Simulation summary

orthorhombic CaMg2S3 (Immm, No. 71); HSE06 (remark: doubtful); electron effective mass 0.42 m_0
monoclinic AsSe3Tl (P21, No. 4); HISS; electron effective mass 0.27 m_0
Co2GaSn3 (Fmm2); BEEF-vdW (remark: doubtful: the cell and its end members may not have kept one structure); formation energy referenced to the I4/mcm phases of CoSn2 and CoGa2 34.46 meV/atom
HfS2Cl2, Te substituting for Cl in a sheet, 1 in 12; TASK; total spin magnetic moment of the cell 1 μ_B; maximum atom-resolved spin moment 0.512 μ_B